Simulation summary

compound & symmetry & theory & average volume per atom [Å³ per atom] \\
\hline
Co2CuPtNi3 & P-1 & MACE-MPA-0 (machine-learned potential) & 11.9 \\